{"formula": "WCoB", "sg": "Pnma", "xc": "DFT-r2SCAN", "density [g/cm³]": 13.92, "energy above competing phases [meV/atom]": -16, "cohesive energy [eV/atom]": 6.67, "states at Fermi level [per eV per atom]": 0.20, "expt.": "density 13.69 g/cm³"}
{"formula": "Pt₃Cs₂Se₄", "sg": "Fmmm", "xc": "r2SCAN+rVV10", "volume [Å³ per atom]": 28}
{"formula": "PKU-5 (Al4B6O15)", "xc": "DFT-r2SCAN", "density [g/cm³]": 2.80, "energy above competing phases [meV/atom]": -6, "cohesive energy [eV/atom]": 6.65}
{"formula": "Be₂ZnSe₃", "sg": "Cc", "xc": "an optimally tuned hybrid (PBE-based, with a spin-orbit correction)", "calculated excess of the least direct gap over the band gap, by the optimally tuned hybrid [eV]": 0.44}
{"formula": "RuIr3O8", "sg": "Immm", "xc": "DFT-r2SCAN", "bulk modulus [GPa]": 289}
{"formula": "BaO₃", "sg": "Aea2", "xc": "a photodiode's simulation (drift-diffusion, with HSE06's gap and AMSET on r2SCAN's bands)", "photodiode bandwidth [GHz]": 0.22, "bandwidth-efficiency product [GHz]": 0.22, "saturation current density [A/cm²]": 18.5, "quantum efficiency at 193 nm [%]": 100}
{"formula": "Sc₄SbS₃", "sg": "R-3m", "xc": "r2SCAN+rVV10", "shear modulus [GPa]": 58, "Young's modulus [GPa]": 146}
{"formula": "cubic Laves phase Fe₂Sc", "xc": "DFT-r2SCAN", "width of the hyperbolic range of photon energy [eV]": 0.00, "chroma C*": 6, "lightness L*": 81, "redness a*": 3, "yellowness b*": 6, "least plasma energy over polarisations [eV]": 3.59}